ωB97M-V/C-PCM//B3LYP-D4 predicts that the aqueous oxidation of the Si-Si bond of Si(OSiH3)(SiH3)2-SiH3 (a cluster model of silicon under its native oxide) by HO2⁻ (1 M etchant, +3 explicit H2O, multi-step oxidation) (remark: this method missed its lab check; the change with temperature is unreliable; rough, as its top isn't a saddle) has a common logarithm of the transition-state theory (TST) rate per bond per second in 1 molar etchant at 80 °C of 7.5.
r2SCAN + SOC + Boltzmann transport with a constant mean free path predicts that Rh2Sb in Pnma (after r2SCAN structural relaxation, unit cell with b < a < c) (remark: the same calculation in r2SCAN missed its lab check) has an apparent carrier concentration from the magnitude of the mean Hall coefficient at 295 K of 1.38 ×10²² cm⁻³ and a Hall mobility per nm of mean free path at 295 K of 2.00 cm²/Vs.
r2SCAN predicts that an O atom (bonded to 2 In, 1 Ga and 1 Zn at 1.93 to 2.22 Å) in amorphous InGaZnO4 (cooled at 3 K/ps) (defect-free, quenched sample 2) (remark: such values missed their lab check; a learned potential made the glass) has an oxygen-17 quadrupolar coupling C_Q of 2.38 MHz and a quadrupolar asymmetry parameter η_Q of 0.51.
r2SCAN+rVV10 predicts that isolated Mo_ad on Cu(100) with a 1/4 ML N adlayer (remark: the adatom is metastable, as it's lower once it enters or rearranges the surface; the added element's arrangement is assumed) has a nearest-neighbor N distance at the lowest-energy site of 1.76 Å, a height above the topmost atom of the clean surface at the most stable adsorption site of 1.58 Å, a QTAIM (Bader) charge at the minimum-energy site of 1.35 e and an unsigned Hirshfeld spin moment of the adatom in its ground-state adsorption site of 0.67 μ_B.
ωB97X-D3(BJ) gives gaseous Pd(OH)⁻ (singlet, anion of: hydroxopalladium) a distance between the palladium and oxygen atoms of 2.023 Å.
r2SCAN with HSE06 band edges gives chromium incorporated on the barium sublattice in rhombohedral BaTiO3 in R3m (remark: less sure for a partly filled d or f shell; the host's gap is unsure; this method missed its lab check) an ε(3+/4+) − E_v of 0.61 eV, an E_c − ε(3+/4+) of 3.35 eV, an ε(+/3+) − E_v of 1.68 eV, an E_c − ε(+/3+) of 2.28 eV, an ε(0/+) − E_v of 2.79 eV and a donor ionization energy (0/+) of 1.17 eV.
transition-state theory on ωB97M-V//r2SCAN+rVV10 predicts that the reaction O-H* + SiMe2(NMe2)2 → O-SiMe2(NMe2)* + HNMe2 (SiMe2(NMe2)2 = bis(dimethylamino)dimethylsilane) on amorphous Ta2O5 with 4.7 OH/nm² (1.27 nm² periodic slab, gas held at 10 Pa) (remark: not checked against measurements; one patch of a glass that a learned potential made; the slab has a lower form; with estimated vibrations) has an Arrhenius desorption energy E_des of the gaseous product, T = 250 °C of 0.64 eV and a log10 of the desorption rate constant of the gaseous product in s⁻¹ at 250 °C of 8.9.
r2SCAN gives m-HfO2 (001) twin boundary (remark: may depend on the cell's size) a closest Hf-Hf contact distance of 3.30 Å, a shortest Hf–O separation of 2.00 Å and a closest O-O contact distance of 2.50 Å.
rev-vdW-DF2 gives the splitting of surface-bound SiCl3CH3 into surface-bound CH3 and SiCl3 on the Si-terminated (210) face of HfSi (b shortest, a longest) (remark: not checked against measurements) a reaction energy with each species adsorbed separately of -0.69 eV.
r2SCAN predicts that an O atom (bonded to 1 In, 1 Ga and 2 Zn; to 1 Ga and 2 Zn without the defect; 3.06 Å from the defect) at interstitial H (charge +1; as a hydroxyl; nearest metals Zn at 2.3 Å, Zn at 2.5 Å, In at 2.7 Å, Ga at 2.9 Å and Ga at 3.0 Å) in amorphous In-Ga-Zn oxide (In:Ga:Zn = 2:2:1) (remark: such values missed their lab check; a learned potential made the glass; includes a lasting rearrangement of the glass; the sign means little, as η is near 1) has an oxygen-17 quadrupolar coupling C_Q of 2.27 MHz and a quadrupolar asymmetry parameter η_Q of 0.93.
HSE06-D3//r2SCAN+rVV10 gives SiHCl3 adsorbed on β-Si3N4(0001) with 6.0 OH and 6.0 NH per nm² (coverage 0.67 per nm², intact) (remark: not checked against measurements; the surface is metastable, as it has a lower form) an adsorption energy, defined as E(adsorbate/surface) − E(surface) − E(free adsorbate) of -0.54 eV.
ωB97M(2)//PBE0-D3(BJ) gives the gas-phase reaction Ti(CH3CH(CH3)O)4 → Ti(CH3CH(CH3)O)3(CH3) + CH3CHO (remark: the same calculation in ωB97M-V missed its lab check on main-group barriers) an activation enthalpy at 298 K (one step) of 230.8 kJ/mol.
rev-vdW-DF2//r2SCAN+rVV10 gives H2O2 on (2×1) Si0.5Ge0.5(100) with the dimer dangling bonds saturated by chlorine, one Cl per dimer atom (coverage 0.82 per nm², reacted: split into 2 × OH (on Si), 1 O-O bond opened) (remark: not checked against measurements; one random arrangement of the alloy; other products may be lower) a ΔE_ads, reactive, from the gas phase (exothermic < 0) of -4.06 eV.
TASK on r2SCAN+rVV10 geometries gives a ferroelectric o-phase (Pca21) Hf0.5Zr0.5O2 (111) layer between two grounded Ru (0001) contacts (6 cation planes thick, ordered alloy, hcp Ru strained to fit the film, abrupt single-domain model, polarization counted from cubic fluorite, with 1/2 O removed and 1/2 F added for each outermost cation at its top interface, polarized away from the top interface) (remark: not checked against measurements) an electron barrier shift ΔΦ_e at the upper interface (nonstoichiometric minus stoichiometric) of -0.24 eV.
r2SCAN gives Al on Si's site next to Ge on Si's site in α-quartz SiO2 in P3221 (charge -1) (remark: such values missed their lab check) a ΔE_B(Si 2p) w.r.t. perfect bulk (initial-state approx., 1 atom, 3.9 Å from defect center) of -0.71 eV, a ΔE_B(Si 2p) w.r.t. perfect bulk (initial-state approx., 1 atom, 4.1 Å from defect center) of -1.32 eV and a ΔE_B(Si 2p) w.r.t. perfect bulk (initial-state approx., 1 atom, 4.5 Å from defect center) of -0.69 eV.
ωB97M-V/SMD//B3LYP-D4 gives the aqueous cleavage of the Si-F bond of Si(OH)3-F by water (helped by F⁻) (associative attack at 1 molar etchant, with 3 more water molecules included explicitly) (remark: this method missed its lab check; the vibrations don't confirm a saddle) an electronic energy of the second saddle point (H transfer) relative to the separated-reactant asymptote of -32.8 kJ/mol.